Simulation summary

- the reaction SiF3I* → SiF2I* + F* on Ru/Si-terminated CsCl-type RuSi(110): harmonic transition-state theory on RPBE//rev-vdW-DF2 (remark: only an estimate, as no saddle converged; the reactant is unbound in this method, so this means little) log10 kf(200 °C) in s⁻¹ -4.0, log10 kf(300 °C) in s⁻¹ -1.2, log10 kf(400 °C) in s⁻¹ 0.8
- the reaction Ni(CH2CHCH2)* + H* → Ni* + CH3CHCH2* on Al/Ni-terminated NiAl(110): harmonic transition-state theory on rev-vdW-DF2 (remark: this method missed its lab check on barriers; the saddle is only one stage's, and another may be higher; DFT didn't follow the whole path) log10 of the forward rate coefficient in s⁻¹ per surface site at 200 °C, for unit coverages of the reactants -0.4, log10 of the forward rate coefficient in s⁻¹ per surface site at 300 °C, for unit coverages of the reactants 1.7, log10 of the forward rate coefficient in s⁻¹ per surface site at 400 °C, for unit coverages of the reactants 3.2, log10 kb (s⁻¹ per site, unit coverages) at 300 °C 9.0
- reaction Ru(EtCp)(dmpd)* → Ru(cyclo[C(CHCH3)CHCHCHCH])(dmpd)* + H* on Ru(0001) precovered with 1.3 dmpd per nm², 1.59 nm² cell, dmpd: 2,4-dimethylpentadienyl: harmonic transition-state theory on rev-vdW-DF2 (remark: this method missed its lab check on clean surfaces' barriers; may be too fast, as any rise to the separated fragments isn't counted) log10 kf(200 °C) in s⁻¹ 8.5, log10 kf(300 °C) in s⁻¹ 9.3, log10 kf(400 °C) in s⁻¹ 9.8
- reaction AlCpI2* → AlCpI* + I* on Al-terminated Al3Ti(110): harmonic transition-state theory on optB88-vdW//rev-vdW-DF2 (remark: the same calculation in rev-vdW-DF2 missed its lab check on barriers; no saddle was found on the path) log10 kf(200 °C) in s⁻¹ 12.8, log10 kf(300 °C) in s⁻¹ 12.9, log10 kf(400 °C) in s⁻¹ 13.1, log10 kb (s⁻¹ per site, unit coverages) at 300 °C 13.1, log10 γ at 300 °C, γ = reaction probability per gas-surface collision 0.0
- SiFI* → SiF* + I* on the Si-terminated tetragonal WSi₂(112) surface: harmonic transition-state theory on rev-vdW-DF2 (remark: this method missed its lab check on barriers; the saddle is mainly another motion than the bond's breaking) log10 kf(200 °C) in s⁻¹ 11.8, log10 kf(300 °C) in s⁻¹ 11.8, log10 kf(400 °C) in s⁻¹ 11.9
- reaction Ti(NH3)Cp2* → TiCp2* + NH3* on N/Ti-terminated TiN(100): harmonic transition-state theory on rev-vdW-DF2 (remark: this method missed its lab check on barriers; the barrier may be far too high, as the path may not begin at the reactant's lowest pose) log10 kf(200 °C) in s⁻¹ 5.0, log10 kf(300 °C) in s⁻¹ 6.6, log10 kf(400 °C) in s⁻¹ 7.7, log10 kb (s⁻¹ per site, unit coverages) at 300 °C 5.1
- elementary step cyclo[CCHCH(O)CHCHCH]* + O* -> cyclo[CCCH(O)CHCHCH]* + OH* on the Rh(211) surface: harmonic transition-state theory on optB88-vdW//rev-vdW-DF2 (remark: the same calculation in rev-vdW-DF2 missed its lab check on barriers) log10 of the forward rate coefficient in s⁻¹ per surface site at 200 °C, for unit coverages of the reactants 1.7, log10 of the forward rate coefficient in s⁻¹ per surface site at 300 °C, for unit coverages of the reactants 3.7, log10 of the forward rate coefficient in s⁻¹ per surface site at 400 °C, for unit coverages of the reactants 5.1, log10 kb (s⁻¹ per site, unit coverages) at 300 °C -0.6
- fluorine-assisted abstraction N₂H₄* + F* → NH₂NH* + HF* on Mo(110) precovered with 10.7 F per nm², slab area 1.12 × 10⁻¹⁴ cm² per cell: harmonic transition-state theory on optB88-vdW//rev-vdW-DF2 (remark: the same calculation in rev-vdW-DF2 missed its lab check on clean surfaces' barriers; the layer rearranges into a higher form than its reference, and a lower one may exist; the layer has a lower arrangement that the search missed) log10 of the forward rate coefficient in s⁻¹ per surface site at 200 °C, for unit coverages of the reactants -0.2, log10 of the forward rate coefficient in s⁻¹ per surface site at 300 °C, for unit coverages of the reactants 2.1, log10 of the forward rate coefficient in s⁻¹ per surface site at 400 °C, for unit coverages of the reactants 3.7